Substitutional zirconium on the lutetium site in LuCuO2 (No. 166) (1 of 7 replaced) was studied in r²SCAN, where its net spin moment of the cell equals 1 μB and its largest spin moment on one atom equals 0.330 μB. Substitutional cerium on the tungsten site in monoclinic NiWO4 (1 of 4 replaced) was studied in PBEsol (remark: not the ground state), where its net spin moment of the cell equals 6 μB and its largest spin moment on one atom equals 1.360 μB. Within r²SCAN, Mo substituting for Gd (site 2 of 2) in Gd2O3 (Ia-3) (1 in 16) is found to have a net spin moment of the cell of 108 μB and a largest spin moment on one atom of 6.918 μB. Neutral hydrogen at an interstitial site in Y3Sc2In2N7 (No. 160) (supercell of 42 atoms) was studied in r2SCAN0 (remark: doubtful), where its net spin moment of the cell equals 0.500 μB and its largest spin moment on one atom equals 0.049 μB. Substitutional germanium on the nitrogen site in BeCN2 (No. 122) (1 of 24 replaced) was studied in PBEsol, where its net spin moment of the cell equals 1 μB and its largest spin moment on one atom equals 0.076 μB. Within HSE06, substitutional scandium on the barium site (site 2 of 2) in hexagonal BaFeO3 (1 of 6 replaced) is found to have a net spin moment of the cell of 19 μB and a largest spin moment on one atom of 4.123 μB. Substitutional arsenic on the sulfur site (site 3 of 3) in La3CuSiS7 (No. 173) (1 of 28 replaced) was studied in r²SCAN, where its net spin moment of the cell equals 1 μB and its largest spin moment on one atom equals 0.318 μB. A neutral Co-on-Sb antisite (9-fold site) in Nb4Co5Sb5 (I-4) (28-atom cell) was studied in PBEsol, where its net spin moment of the cell equals 2 μB and its largest spin moment on one atom equals 1.619 μB. Within TASK, substitutional gallium on the silicon site in GeSiN2O (No. 9) (25% Ga substitution) is found to have a net spin moment of the cell of 1 μB and a largest spin moment on one atom of 0.282 μB. Within DD-r2SCANH, a neutral missing molybdenum atom in MoBr3 (No. 59) (supercell of 32 atoms) is found to have a net spin moment of the cell of 0.000 μB and a largest spin moment on one atom of 2.248 μB. Within vdW-DF, substitutional molybdenum on the magnesium site in cubic Mg2Ge (1 of 32 replaced) is found to have a net spin moment of the cell of 0.000 μB and a largest spin moment on one atom of 0.000 μB. Within r2SCAN+D3(BJ), As substituting for Se in NbSeI3 (C2/c) (1 in 8) is found to have a net spin moment of the cell of 1 μB and a largest spin moment on one atom of 0.360 μB. Substitutional zinc on the zirconium site in monoclinic ZrO2 (1 of 8 replaced) was studied in r2SCAN+rVV10, where its net spin moment of the cell equals 2 μB and its largest spin moment on one atom equals 0.727 μB. Substitutional barium on the cesium site (next to 6 H) in Cs3H2Br (No. 164) (1 of 12 replaced) was studied in r²SCAN (remark: doubtful), where its net spin moment of the cell equals 0.222 μB and its largest spin moment on one atom equals 0.004 μB. Neutral antisite phosphorus on the boron sublattice (site 3 of 3) in Ga2Al2B3P7 (No. 8) (supercell of 42 atoms) was studied in PBEsol (remark: doubtful: the moment doesn't fit the electron count, so bands are partly filled on this k-mesh), where its net spin moment of the cell equals 0.643 μB and its largest spin moment on one atom equals 0.056 μB. Within PBEsol, substitutional titanium on the yttrium site in A-type Y2O3 (1 of 18 replaced) is found to have a net spin moment of the cell of 1 μB and a largest spin moment on one atom of 0.694 μB. Substitutional carbon on the nitrogen site (next to 1 In, 3 Sc and 2 Y) in YSc4InN6 (No. 6) (1 of 12 replaced) was studied in HSE06 (remark: doubtful), where its net spin moment of the cell equals 0.000 μB and its largest spin moment on one atom equals 0.000 μB. Substitutional hydrogen on the oxygen site in reidite (ZrSiO4) (No. 88) (1 of 16 replaced) was studied in r²SCAN, where its net spin moment of the cell equals 1 μB and its largest spin moment on one atom equals 0.260 μB. Substitutional silicon on the lithium site in ferroelectric LiNbO3 (No. 161) (1 of 8 replaced) was studied in PBEsol (remark: doubtful: the moment doesn't fit the electron count, so bands are partly filled on this k-mesh), where its net spin moment of the cell equals 1.547 μB and its largest spin moment on one atom equals 0.135 μB. Within r²SCAN, a neutral missing lanthanum atom (site 2 of 2) in La2HfZrO7 (No. 74) (supercell of 44 atoms) is found to have a net spin moment of the cell of 2.969 μB and a largest spin moment on one atom of 0.375 μB. Within LDA, a neutral missing gallium atom (site 2 of 3) in Ga3Al3PAs5 (No. 1) (supercell of 24 atoms) (remark: doubtful) is found to have a net spin moment of the cell of 0.000 μB and a largest spin moment on one atom of 0.000 μB. A neutral Al vacancy (next to 1 As and 3 P) in InAl3P3As (C2) (48-atom cell) was studied in vdW-DF-cx, where its net spin moment of the cell equals 0.995 μB and its largest spin moment on one atom equals 0.244 μB. Within optB88-vdW, N substituting for O in Ba2LaRuO6 (R-3) (1 in 18) (remark: not the ground state) is found to have a net spin moment of the cell of 5.998 μB and a largest spin moment on one atom of 1.863 μB. A neutral missing selenium atom in a sheet of Sn3S4Se2 (supercell of 36 atoms) was studied in r²SCAN (remark: doubtful), where its net spin moment of the cell equals 0.500 μB and its largest spin moment on one atom equals 0.047 μB. A neutral missing cadmium atom (site 1 of 6) in Cd6ZnS2Se5 (No. 160) (supercell of 42 atoms) was studied in r²SCAN (remark: doubtful: the moment doesn't fit the electron count, so bands are partly filled on this k-mesh), where its net spin moment of the cell equals 0.780 μB and its largest spin moment on one atom equals 0.124 μB. Within r2SCAN+D4, substitutional antimony on the tellurium site in Ga2Se2Te (No. 109) (1 of 6 replaced) is found to have a net spin moment of the cell of 1 μB and a largest spin moment on one atom of 0.373 μB. Substitutional silicon on the germanium site in Cr3GeC (No. 63) (1 of 6 replaced) was studied in LDA (remark: doubtful), where its net spin moment of the cell equals 5.407 μB. A neutral native thallium interstitial in NaTl2MnCl6 (No. 87) (supercell of 30 atoms) was studied in SCAN+rVV10, where its net spin moment of the cell equals 13 μB and its largest spin moment on one atom equals 4.477 μB. Within r²SCAN, a neutral native astatine interstitial in LaNiO6At (No. 149) (supercell of 27 atoms) (remark: doubtful) is found to have a net spin moment of the cell of 1 μB and a largest spin moment on one atom of 0.438 μB. Within PBEsol, W substituting for Ni in BaNiO3 (P63mc) (1 in 6) is found to have a net spin moment of the cell of 2 μB and a largest spin moment on one atom of 1.353 μB. Within PBEsol, substitutional indium on the vanadium site in alpha-TeVO4 (No. 14) (1 of 8 replaced) is found to have a net spin moment of the cell of 6 μB and a largest spin moment on one atom of 0.776 μB. Within r2SCAN-L, substitutional gallium on the beryllium site in SrBeF4 (No. 14) (1 of 8 replaced) is found to have a net spin moment of the cell of 1 μB and a largest spin moment on one atom of 0.396 μB.